When hexagonal Ca-Rh-Pt-Cd compound Ca3RhPt2Cd3 (P-62m) is calculated with r²SCAN, the formation energy is -0.68 eV/atom.

When TiNiP8 (P-31c) is calculated with r²SCAN, the net magnetic moment is 0.00 μB/atom.

We ran DD-r2SCANH with spin-orbit coupling on monoclinic LiBrCl2 (C2/m) and found that its computed band gap is 3.71 eV.

We ran r²SCAN on cubic Sc-Mg-Zr compound ScMgZr2 (Fm-3m) and found that its net magnetic moment is 0.00 μB/atom.

We ran r²SCAN on cubic Ni3AuN (nickel gold nitride) (Pm-3m) and found that its volume is 11.0 Å³/atom.

When Zn2NCl (Pna21) is calculated with r²SCAN, the volume is 16.9 Å³/atom.

When monoclinic MgSr3Ge2O8 (C2/c) is calculated with r²SCAN, the volume is 13.5 Å³/atom.

When hexagonal Li-Pd-Pt compound Li3Pd2Pt (P-6m2) is calculated with rev-vdW-DF2, the formation energy is -0.49 eV/atom.

When monoclinic SnClF (P21/m) is calculated with r2SCAN+rVV10, the density is 4.24 g/cm³ and the cohesive energy is 3.72 eV/atom.

We ran r²SCAN on monoclinic Cs2KInCl6 (cesium potassium indium chloride) (C2/m) and found that its formation energy is -2.00 eV/atom.

When orthorhombic LiCl3 (lithium chloride) (Pnma) is calculated with r²SCAN, the net magnetic moment is 0.00 μB/atom.

We ran HSE on rhombohedral MgDy4O4Cl6 (R-3m) (remark: 4f levels left out) and found that its computed band gap is 5.76 eV.